Calculated properties

Task: estimate the r2SCAN with HSE06 band edges result for Si-site Ta in 4H-CSi [P6₃mc, hexagonal] (under growth conditions most conducive to the defect, on the 2a site at (0, 0, 0)) (remark: further charges may be stable).
Answer: formation energy with Fermi level at valence band top (charge +1) 1.52 eV, formation energy with Fermi level at valence band top (charge 0) 3.87 eV and formation energy with Fermi level at valence band top (charge -1) 7.44 eV

Task: estimate the r2SCAN result for the (001) monoclinic BaO₆PV surface [P2₁/c, monoclinic] (top layer O, then BaV).
Answer: surface energy 0.58 J/m²